Computed values

pristine TiN(100), reaction [C4H9S]* + GaCl3 → Cl* + [C4H9S]GaCl2 at a full inhibitor layer of butanethiol (bound by BuSH → C4H9S* + ½ H2; 5.6 per nm²), less one molecule per cell,, 1.78 nm² surface unit cell, gas-phase pressure of 10 Pa | transition-state theory on rev-vdW-DF2//r²SCAN+rVV10 (remark: not checked against measurements; from a constrained structure, not a true saddle; in the adsorbed product the ligand only bridges to the surface; the reference layer relaxed to a lower form; the top may be a constrained point on the way into the layer; with estimated vibrations) | log10 of the reverse rate constant in s⁻¹ (250 °C): 1.4
hydroxylated monoclinic ZrO2(-111), with 4.5 bridging OH per nm², MoCl5 adsorbed on a full inhibitor layer of trimethoxy(propyl)silane (bound by Si(nPr)(OMe)3 + H* → SiC5H13O2* + CH4O; 2.3 per nm²), less one molecule per cell,, 1.33 nm² cell | optB88-vdW//r²SCAN+rVV10 (remark: not checked against measurements) | molecular adsorption energy (negative if bound): -1.60 eV
a-Si3N4 surface bearing 4.3 NH2 groups and 4.3 NH groups per nm², reaction N-H* + Ru(EtCp)2 → N-Ru(EtCp)* + EtCpH (Ru(EtCp)2 = bis(ethylcyclopentadienyl)ruthenium) at a full inhibitor layer of (3-aminopropyl)triethoxysilane (bound by APTES → SiC9H22NO3* + H*; 1.7 per nm²), less one molecule per cell,, 1.16 nm² surface unit cell, gas-phase pressure of 10 Pa | transition-state theory on ωB97M-V//r²SCAN+rVV10 (remark: not checked against measurements; an unconfirmed saddle; its edge-sharing tetrahedra may be unusually reactive; one patch of a glass that a learned potential made; the slab has a lower form; with estimated vibrations) | Arrhenius activation energy of the reaction from the adsorbed state (250 °C): 2.94 eV | log10 of the rate constant of the reaction from the adsorbed state in s⁻¹ (250 °C): -15.4 | log10 of the reverse rate constant in s⁻¹ (250 °C): 9.1 | log10 of the reaction probability per collision (250 °C): -21.5
dried amorphous SiO2, with strained, exposed Si and 1.4 free OH per nm², tricarbonyl(trimethylenemethane)ruthenium adsorbed on a full inhibitor layer of (dimethylamino)trimethylsilane (bound by SiMe3(NMe2) → SiC3H9* + C2H6N*; 0.7 per nm²), 1.45 nm² cell | r²SCAN+rVV10 (remark: one patch of a glass that a learned potential made; the slab has a lower form) | shortest distance from the molecule's H to the surface's Si: 2.91 Å | height of the precursor's Ru above the undisturbed layer's top heavy atom: -1.0 Å | net Bader charge of the adsorbed molecule: -0.01 e
clean (0001) surface of ruthenium, dimethylbis(methylcyclopentadienyl)hafnium adsorbed on a full inhibitor layer of (dimethylamino)trimethylsilane (bound by SiMe3(NMe2) → SiC5H14N* + ½ H2; 1.9 per nm²), in-plane cell area 1.57 nm² | transition-state theory on optB88-vdW//r²SCAN+rVV10 (remark: not checked against measurements; with estimated vibrations) | Arrhenius activation energy of molecular desorption (250 °C): 0.80 eV | log10 of the rate constant of molecular desorption in s⁻¹ (150 °C): 8.8 | log10 of the rate constant of molecular desorption in s⁻¹ (250 °C): 10.6 | log10 of the rate constant of molecular desorption in s⁻¹ (350 °C): 11.9
adsorbate-free amorphous Al2O3, reaction Ru(tmm)(CO)3 → RuC7H6O3* (in which its C bonds to the surface's O; Ru(tmm)(CO)3 = tricarbonyl(trimethylenemethane)ruthenium), in-plane cell area 1.11 nm² | r²SCAN+rVV10 (remark: one patch of a glass that a learned potential made) | length of the new C-O bond in the product: 1.38 Å
hydroxylated hexagonal La2O3(0001), with 10.0 OH per nm², reaction O-H* + Ru(tmm)(CO)3 → O-Ru(CO)3(tmm·H)* (Ru(tmm)(CO)3 = tricarbonyl(trimethylenemethane)ruthenium), 1.20 nm² cell | r²SCAN+rVV10 (remark: not checked against measurements; the slab has a lower form; the surface has many forms, and lower ones may exist) | reaction energy (from the separated reactants to the adsorbed products): -0.34 eV
amorphous TiO2 with 4.1 OH per nm², reaction O-H* + Si(nPr)(OMe)3 → O-Si(nPr)(OMe)2* + MeOH (Si(nPr)(OMe)3 = trimethoxy(propyl)silane), 1.46 nm² cell, gas at 10 Pa | transition-state theory on HSE06-D3(BJ)//r²SCAN+rVV10 (remark: r2SCAN+rVV10 missed its lab check on sticking probabilities; one patch of a glass that a learned potential made; the saddle covers only part of the step; the saddle may be that of another motion) | log10 of the rate constant of the reaction from the adsorbed state in s⁻¹ (250 °C): 6.5 | log10 of the reaction probability per collision (250 °C): -0.7
Ge(100)-(2×1) with two H per dimer, one on each dimer atom, AsH3 adsorbed, in-plane cell area 1.28 nm² | r²SCAN+rVV10 (remark: not checked against measurements) | molecular adsorption energy (negative if bound): -0.22 eV
amorphous Ta2O5 with 4.7 OH/nm², reaction MoCp2H2 → MoH(C5H5)2* + H* (MoCp2H2 = bis(cyclopentadienyl)dihydridomolybdenum), in-plane cell area 1.27 nm² | r²SCAN+rVV10 (remark: one patch of a glass that a learned potential made; the slab has a lower form) | Bader charge of the reacting Ta atom at the transition state: 2.84 e | Bader charge of the reacting O atom at the transition state: -1.20 e | Bader charge of the reacting Mo atom at the transition state: 1.47 e | Bader charge of the reacting H atom at the transition state: -0.40 e
clean (110) surface of copper, MoO2Cl2 adsorbed, 1.08 nm² surface unit cell, gas-phase pressure of 10 Pa | transition-state theory on optB88-vdW//r²SCAN+rVV10 (remark: not checked against measurements; a structure isn't fully relaxed) | log10 of the equilibrium fractional coverage by the intact molecule, ignoring reactions (250 °C): 0.0
hydroxylated wurtzite ZnO(0001), with 5.6 bridging OH per nm², reaction MoCl5 → MoCl4* + Cl* at a full inhibitor layer of aniline (bound by aniline + OH* → C6H6N* + H2O; 4.9 per nm²), 1.44 nm² cell, gas at 10 Pa | transition-state theory on rev-vdW-DF2//r²SCAN+rVV10 (remark: not checked against measurements; a structure isn't fully relaxed; from a constrained structure, not a true saddle; the adsorbed precursor is ionized, so this holds only at about one per cell; the polar slab has an unscreened field; with estimated vibrations) | log10 of the rate constant of the reaction from the adsorbed state in s⁻¹ (400 °C): -41.1
Co native oxide surface model: wurtzite CoO(0001), 5.7 OH/nm², all bridging, reaction Mo(C6H6)2 → Mo(C6H6)* + C6H6, 1.40 nm² surface unit cell, gas-phase pressure of 10 Pa | transition-state theory on r²SCAN+rVV10 (remark: this method missed its lab check on sticking probabilities; a lower path may exist; a structure isn't fully relaxed) | log10 of the reaction probability per collision (250 °C): -6.0
bare W(110), reaction MoCp2H2 → C10H11Mo* + H* (by C-H scission; MoCp2H2 = bis(cyclopentadienyl)dihydridomolybdenum) at a full inhibitor layer of butanethiol (bound by BuSH → C4H9S* + ½ H2; 6.1 per nm²), 1.48 nm² cell, gas at 10 Pa | transition-state theory on rev-vdW-DF2//r²SCAN+rVV10 (remark: not checked against measurements; from a constrained structure, not a true saddle; with estimated vibrations) | Arrhenius activation energy of the reaction from the adsorbed state (250 °C): 6.07 eV | log10 of the rate constant of the reaction from the adsorbed state in s⁻¹ (250 °C): -46.2 | log10 of the reaction probability per collision (250 °C): -61.3
amorphous HfO2 with 6.7 OH/nm², reaction HfCl4 → HfCl3* + Cl* at a full inhibitor layer of butyl(dimethylamino)dimethylsilane (bound by SiMe2(nBu)(NMe2) + H* → SiC6H15* + C2H7N; 2.5 per nm²), in-plane cell area 1.19 nm² | r²SCAN+rVV10 (remark: not checked against measurements; one patch of a glass that a learned potential made; the top may be a constrained point on the way into the layer; the top of the way in, as none of the reaction's own was located) | transition-state energy (relative to the separated reactants): 0.76 eV | shift of the transition-state energy by the inhibitor (inhibited less uninhibited surface, each at its best site): 3.04 eV
disordered RuO2 layer on Ru(0001), with 3.8 OH per nm² (a model of ruthenium's native oxide), reaction Ta(NMe2)5 → C10H29N5Ta* + H* (by C-H scission; Ta(NMe2)5 = pentakis(dimethylamido)tantalum), 1.57 nm² cell, gas at 10 Pa | transition-state theory on r²SCAN+rVV10 (remark: this method missed its lab check on sticking probabilities; one patch of a glass that a learned potential made; other bonds change too; the product can fall back, so it assumes a further step that takes 1 s; with estimated vibrations) | log10 of the net rate per site in s⁻¹, ignoring competing reactions (150 °C): -6.4 | log10 of the net rate per site in s⁻¹, ignoring competing reactions (250 °C): -5.2 | log10 of the net rate per site in s⁻¹, ignoring competing reactions (350 °C): -4.4 | log10 of the net rate per site in s⁻¹, ignoring competing reactions (450 °C): -4.6
(110)-oriented Mo with a (2×1) superstructure of O in threefold hollows (one O per two surface Mo atoms), reaction MoCl5 → MoCl4* + Cl* at a full inhibitor layer of butanethiol (bound by BuSH → C4H9S* + ½ H2; 5.0 per nm²), less one molecule per cell,, in-plane cell area 1.82 nm² | r²SCAN+rVV10 (remark: an unconfirmed saddle; the reference layer relaxed to a lower form) | Bader charge of the reacting O atom at the transition state: -1.06 e | Bader charge of the reacting Cl atom at the transition state: -0.61 e
hydroxylated rutile SnO2(110) (4.7 terminal and 4.7 bridging OH per nm²), reaction O-H* + MoF6 → O-MoF5* + HF, in-plane cell area 1.29 nm² | rev-vdW-DF2//r²SCAN+rVV10 (remark: not checked against measurements; other bonds change too; sensitive to the slab's thickness) | reaction energy (from the separated reactants to the adsorbed products): -0.79 eV | reaction energy (from the separated reactants to the separated products): -0.19 eV | desorption energy of the gaseous product: 0.60 eV
bare cubic TaN(100), distorted, reaction pyridine → C5H4N* + H* (by C-H scission, with the H going to the surface's N), 1.54 nm² surface unit cell, gas-phase pressure of 10 Pa | transition-state theory on optB88-vdW//r²SCAN+rVV10 (remark: r2SCAN+rVV10 missed its lab check on sticking probabilities; a structure isn't fully relaxed; its electronic state is in doubt; the ideal slab's distortion is peculiar to this cell; with estimated vibrations) | log10 of the rate constant of the reaction from the adsorbed state in s⁻¹ (250 °C): -2.2